formula, space group, method, result
tetragonal IrRuBaSi2, I-4m2, r2SCAN, mean imaginary dielectric constant ε₂ due to interband transitions at wavelengths of 800 to 2500 nm 12
InGa4Bi, P6/mmm, r2SCAN, hyperbolic bandwidth 0.00 eV; mean imaginary dielectric constant ε₂ due to interband transitions at wavelengths of 800 to 2500 nm 66
rhombohedral CaBa2Si2O6, R-3m, r2SCAN, calculated volume deformation potential of the minimum direct band gap 2.92 eV; incompressibility K 67.6 GPa
monoclinic CuCaSi2, P21/m, r2SCAN, elastic tensor component C46 5.8 GPa
triclinic ReMn3O6, P1, HSE06, calculated energy gap 1.0 eV
Th3Pt, Cmcm, r2SCAN, closest Th–Pt contact distance 2.94 angstrom
monoclinic CdTlCsSe2, C2/m, r²SCAN+rVV10, mean net atomic charge of Cs from Bader analysis 0.78 e; mean net atomic charge of Tl from Bader analysis 0.39 e; mean net atomic charge of Cd from Bader analysis 0.76 e; mean net atomic charge of Se from Bader analysis -0.97 e
cubic Ga4Ni4Ba3, I-43m, r2SCAN, spectral position of the reflectivity minimum 690 nm; dip reflectivity R_dip 51 %
tetragonal CdAu5Li2, I4/mmm, r2SCAN, reflectance (λ = 450 nm) 60 %; reflectance (λ = 550 nm) 67 %; reflectance (λ = 633 nm) 83 %; reflectance (λ = 650 nm) 85 %
C17H16Br2N2, P21, r²SCAN+rVV10 shifted to the HSE06 gap, refractive index n (λ → ∞) 1.80; high-frequency dielectric constant ε∞ 3.25; n(589 nm) 1.85; long-wavelength birefringence 0.159; optical birefringence at 589 nm 0.176; Vd 24
monoclinic Sn2InMnS5, P21, r2SCAN, mean combined spin moment of each Mn atom and the polarization it induces 3.85 μ_B
hexagonal Pt2MgYP2, P63/mmc, r2SCAN, Drude plasma energy ħΩ_p 5.01 eV; root-mean-square Fermi velocity 7.30 ×10⁵ m/s; λ × ρ0 15.0 ×10⁻¹⁶ Ω m²; minimum plasma frequency 4.52 eV; ħω_p (max) 5.23 eV; ρ0λ along the best axis 14.0 ×10⁻¹⁶ Ω m²